Within r2SCAN meta-GGA, vanadium on the calcium site in CaF2 in Fm-3m (remark: this charge state isn't settled) is found to have a closest vanadium–fluorine distance, charge state -2 of 2.10 angstrom and an off-centre displacement of the V atom at charge -2 of 0.95 angstrom.